compound  space group  case  method  remark  result
cation-codoped polar orthorhombic HfO2 containing Mg (6.25% of cation sites) and Nb (12.5% of cation sites)  -  σ = 0, Hf26Nb4Mg2O64 SQS (one configuration), homogeneous P reversal through Pbcm, O anions traversing the metal planes  r2SCAN+rVV10  -  volume per cation site (at the transition state) 32.02 Å³; theoretical band gap (at the transition state) 2.99 eV
C dangling bond (backed by three Si, a C adatom over a second-layer C) with added F near the interface of nitrided SiO2 on the polar faces of 4H-SiC  -  0.4 Å into the amorphous SiO2 from interface 1, the Si face, (0001), of 4H-SiC against nitrided SiO2  TASK  one site in one model; a metastable level in HSE06; a lower structure may be missing; the same calculation in HSE06 missed its lab check  transition level above valence band of 4H-SiC (+2/+1) 0.90 eV
fluorinated (-111) surface of monoclinic HfO2 with 18.3 fluorine atoms per square nanometer  -  one impact of a neutral 25 eV Ar atom, incident at 55° from the normal, on a line that passes 1.61 Å from F 1.2 Å above the top and 1.79 Å from F 0.3 Å above the top, slab at 0 K  r2SCAN molecular dynamics  not checked against measurements; one trajectory, not a mean  kinetic energy of the reflected Ar 6.07 eV; share of its energy that the reflected Ar keeps 24.3 %; exit angle of the reflected Ar (from the normal) 16 degrees; scattering angle of the reflected Ar (from its incident direction) 116 degrees
Ir(111)-(2×2) with 0.25 ML of O in fcc sites  -  C atom (bonded to 3 F, and to O of the surface) of intact adsorbed CF3, at a coverage of 0.98/nm²  r2SCAN+rVV10  a bond of the surface opens  shortest bond length C-F 1.32 Å; longest bond length C-F 1.46 Å; bond length C-O (to the surface) 1.27 Å; height above the adsorbate-free surface's top heavy atom 1.5 Å
cyclo[CH2CH2CH2CH2CH2CH2]* on Pt(111)  -  -  detailed balance with unit sticking on r2SCAN+rVV10//rev-vdW-DF2  the same calculation in rev-vdW-DF2 missed its lab check on binding energies  log10 of the desorption rate constant in s⁻¹ (200 °C) 5.4; log10 of the desorption rate constant in s⁻¹ (300 °C) 7.2; log10 of the desorption rate constant in s⁻¹ (400 °C) 8.3
NiSi2  Fm-3m  bound N–vacancy pair, with the vacancy on the Si site,, 3 Si and 1 Ni around the nitrogen atom  r2SCAN+rVV10 on rescaled r2SCAN geometries  not checked against measurements  binding energy of interstitial N to the vacancy (positive if they attract, without zero-point energy) 0.21 eV; binding energy of interstitial N to the vacancy (positive if they attract, with zero-point energy from r2SCAN) 0.21 eV
the aqueous oxidation of the Si-C bond of Si(OSiH3)2(OH)-CH3 (a cluster model of a low-k organosilicate) by peracetic acid  -  3 further explicit waters, etchant at 1 mol/L, multistep oxidation  LC-ωPBE-D3(BJ)/SMD//B3LYP-D4  this method missed its lab check; the change with temperature is unreliable  log10 of the Eyring rate per bond in s⁻¹ (80 °C, 1 mol/L of etchant) -15.8
amorphous-phase HfOF2  -  ligand transfer F* + BCl3 → Cl* + BFCl2, which hands Cl to a top Hf atom (originally bonded to 6 F), simulation cell with a 1.39 nm² cross-section parallel to the surface  rev-vdW-DF2//r2SCAN+rVV10  not checked against measurements; one site of one small amorphous model  adsorption energy before reaction (negative if bound) -0.42 eV; reaction energy (from the separated reactants to the separated products) -0.29 eV; reaction energy (from the separated reactants to the adsorbed products, before desorption) -0.54 eV; desorption energy of the gaseous product 0.25 eV